{"compound": "ScRuCuIn", "space_group": "Pmmm", "method": "DFT-r2SCAN", "perceptual lightness L*": 75, "a* value": 0.00, "color parameter b*": 2, "colour coordinate C* (CIELAB)": 2}
{"compound": "GaPt₈Ca₃", "space_group": "R3m", "method": "DFT-r2SCAN", "perceptual lightness L*": 80, "a* value": -1, "color parameter b*": 2, "colour coordinate C* (CIELAB)": 2}
{"compound": "AgCo4Se8", "space_group": "F-43m", "method": "DFT-r2SCAN", "perceptual lightness L*": 71, "a* value": -1, "color parameter b*": 0.00, "colour coordinate C* (CIELAB)": 1}
{"compound": "RhW₂Ta₃", "space_group": "P4/mmm", "method": "DFT-r2SCAN", "perceptual lightness L*": 83, "a* value": -2, "color parameter b*": 7, "colour coordinate C* (CIELAB)": 8}
{"compound": "Pt₄Y₂Ge₃Sb", "space_group": "P4̄m2", "method": "DFT-r2SCAN", "perceptual lightness L*": 75, "a* value": -2, "color parameter b*": 9, "colour coordinate C* (CIELAB)": 9}
{"compound": "Y2InN", "space_group": "Cmcm", "method": "DFT-r2SCAN", "perceptual lightness L*": 73, "a* value": -1, "color parameter b*": 0.00, "colour coordinate C* (CIELAB)": 1}
{"compound": "RhMgP", "space_group": "P6̄2m", "method": "DFT-r2SCAN", "perceptual lightness L*": 74, "a* value": 6, "color parameter b*": 13, "colour coordinate C* (CIELAB)": 14}
{"compound": "PtCo₂", "space_group": "Immm", "method": "DFT-r2SCAN", "perceptual lightness L*": 84, "a* value": -2, "color parameter b*": 1, "colour coordinate C* (CIELAB)": 3}
{"compound": "Pt₃PdBa₂Sb₄", "space_group": "P4̄m2", "method": "DFT-r2SCAN", "perceptual lightness L*": 70, "a* value": 5, "color parameter b*": 5, "colour coordinate C* (CIELAB)": 7}
{"compound": "Ag₂PdMg₄", "space_group": "R3̄m", "method": "DFT-r2SCAN", "perceptual lightness L*": 90, "a* value": 3, "color parameter b*": 11, "colour coordinate C* (CIELAB)": 12}
{"compound": "Rh₁₂CaB₆", "space_group": "R3̄m", "method": "DFT-r2SCAN", "perceptual lightness L*": 80, "a* value": 2, "color parameter b*": 1, "colour coordinate C* (CIELAB)": 2}
{"compound": "GaAu", "space_group": "Pnma", "method": "DFT-r2SCAN", "perceptual lightness L*": 89, "a* value": 0.00, "color parameter b*": 0.00, "colour coordinate C* (CIELAB)": 1}
{"compound": "NiAg₂O₃", "space_group": "P3̄m1", "method": "r2SCAN+U", "perceptual lightness L*": 77, "a* value": 9, "color parameter b*": 71, "colour coordinate C* (CIELAB)": 71}
{"compound": "LaCu3Si", "space_group": "Cmcm", "method": "DFT-r2SCAN", "perceptual lightness L*": 78, "a* value": 7, "color parameter b*": 12, "colour coordinate C* (CIELAB)": 14}
{"compound": "FeCrVNb", "space_group": "F4̄3m", "method": "DFT-r2SCAN", "perceptual lightness L*": 80, "a* value": 1, "color parameter b*": 3, "colour coordinate C* (CIELAB)": 3}
{"compound": "MoCo3Al2", "space_group": "P4/mmm", "method": "DFT-r2SCAN", "perceptual lightness L*": 77, "a* value": -2, "color parameter b*": 1, "colour coordinate C* (CIELAB)": 2}